Computed values

Compound & Symmetry & Functional & Electron effective mass [m_e] \\
\hline
B$_{2}$CrO$_{6}$Y & R$\bar{3}$ & r2SCAN+U & 2.00 \\